{"compound": "thermal atomic layer deposition of Ru on Ru(0001) using [RuCl2(CO)3]2 and HCOOH", "system": "doses: 10 Pa for 2 s then 100 Pa for 10 s, with 5 s purges", "method": "a mean-field microkinetic model on RPBE//rev-vdW-DF2 (worse than guessing on published processes)", "remark": "this model missed its lab check; the model has no sink for the precursor's carbon, so any that stays limits growth; unlimited, CVD-like growth from an endless supply of gas; not yet steady", "net Ru growth per cycle (400 °C) [atoms/nm²]": 2.1}